First-principles data

[PBE+D3(BJ)] Ga₂AlN₃ (P6₃mc) (remark: doubtful: it includes the strain energy of another functional's geometry): energy relative to the P3m1 order with 33% unlike pairs = 0.049 meV/atom
[DFT-PBE] MgZn₂O₃ (P3m1), P3m1 ordering, 17% unlike pairs (remark: doubtful: it includes the strain energy of another functional's geometry): energy relative to the P3m1 order with 33% unlike pairs = 2.625 meV/atom
[GFN1-xTB (tight binding)] GaAlInP₃ (P1): energy relative to the P3m1 order with 33% unlike pairs = -1.205 meV/atom